Computed values

an orthorhombic BaNd₂NiO₅(010) slab [Immm, no. 71] was studied in r²SCAN, where its E_surf equals 0.87 J/m². The (11-23) surface of PdCu6 [R-3m] was studied in r²SCAN, where its E_surf equals 1.70 J/m². a cubic Zn₃BeTe₄(310) slab [P-43m, no. 215] was studied in r²SCAN (remark: perhaps lowered by a distortion), where its E_surf equals 0.48 J/m². a tetragonal Pd₄Au₃Ga(114) slab [I4/mmm, no. 139] was studied in r²SCAN, where its E_surf equals 1.22 J/m². a tetragonal Sn₃Ge(211) slab [P-4m2, no. 115] was studied in r2SCAN+rVV10, where its E_surf equals 0.84 J/m². a hexagonal Ti₆ZnSn(30-31) slab [P-6m2, no. 187] was studied in r²SCAN, where its E_surf equals 1.79 J/m². Within r2SCAN+rVV10, the (110) surface of Zr4Cu2O [Fd-3m] is found to have an E_surf of 2.19 J/m². Within r²SCAN, the (110) surface of SrIrGa3 [Cmcm] is found to have an E_surf of 0.81 J/m². Within r2SCAN+rVV10, a cubic Mg₃ZnSe₄(211) slab [P-43m, no. 215] is found to have an E_surf of 0.81 J/m². a tetragonal Sr₈Sb₄OF₂(001) slab [I4/mmm, no. 139] was studied in r2SCAN+rVV10, where its E_surf equals 0.53 J/m². a cubic Nb₆RhAu(210) slab [Pm-3, no. 200] was studied in GGA-PBEsol, where its E_surf equals 2.62 J/m². a monoclinic AgBiCl₄(010) slab [P2/c, no. 13] was studied in r²SCAN, where its E_surf equals 0.16 J/m². Within r2SCAN+rVV10, a monoclinic Ta₅W(001) slab [C2/m, no. 12] is found to have an E_surf of 3.17 J/m². Within r²SCAN, a tetragonal PbSn₃(102) slab [P-4m2, no. 115] is found to have an E_surf of 0.56 J/m². Within r²SCAN, the (102) surface of PrPd2Si2 [I4/mmm] is found to have an E_surf of 1.41 J/m². a B2 ScAl(210) slab was studied in r²SCAN, where its E_surf equals 1.56 J/m².